amorphous In-Ga-Zn-O (In:Ga:Zn = 5:1:3), O atom (bonded to 3 In and 1 Zn; 3.89 Å from the defect) at interstitial H (charge -1; as a hydroxyl; nearest metals In at 2.5 Å, In at 2.6 Å, In at 2.6 Å, In at 2.7 Å and Zn at 3.4 Å) | r2SCAN meta-GGA (remark: such values missed their lab check; a learned potential made the glass; it may ionize in a larger cell; metals trap two of the electrons, and in HSE06 such forms are almost never as stable as charge +1; includes a lasting rearrangement of the glass) | C_Q(¹⁷O): -2.22 MHz | EFG asymmetry parameter η: 0.06
a-InGaZnO$_4$ cooled at a rate of 3 × 10¹² K/s, O atom (bonded to 2 Ga and 2 Zn; 3.07 Å from the defect) at interstitial H (charge -1; as a hydroxyl; nearest metals Zn at 2.5 Å, Zn at 2.6 Å, Ga at 2.7 Å, Zn at 2.8 Å and Ga at 3.2 Å) | r2SCAN meta-GGA (remark: such values missed their lab check; a learned potential made the glass; metals trap two of the electrons, and in HSE06 such forms are almost never as stable as charge +1; includes a lasting rearrangement of the glass) | C_Q(¹⁷O): 2.48 MHz | EFG asymmetry parameter η: 0.73